Simulation summary

[DFT-r2SCAN] N at the coincidence interface of Mo(110) with TiN(001), most stable interstitial site, one solute atom per 0.84 nm², matched at 12:10 surface cells, rotated by 26.2°, TiN strained by -1.9% and -4.1% (remark: not checked against measurements; an idealized interface, with no sites tried inside the TiN): segregation energy from an interstitial site in bulk Mo (negative if bound) = -2.32 eV
[DFT-r2SCAN] C-doped Σ19 (116)[1-10] symmetric tilt grain boundary in bcc Mo, on a Mo site at a distance of 2.7 Å from the grain boundary plane, 1 solute atom per 0.61 nm² of boundary (remark: this method missed its lab check; the solute relaxes over 1 Å off that site): segregation energy from an interstitial site in bulk Mo (negative if bound) = -1.24 eV